First-principles data

crystal & space group & case & functional & surface energy per unit area [J m⁻²] \\
\hline
Mo1 N2 Sc1 & P63/mmc & (10-11) face & r2SCAN & 1.2 \\